Calculated properties

Compound & Symmetry & Method & r2SCAN volume at 300 K including vibrational effects [Å^3/atom] \\
\hline
YAl2C2 & P-3m1 & r²SCAN, at 300 K with vibrations & 12.94 \\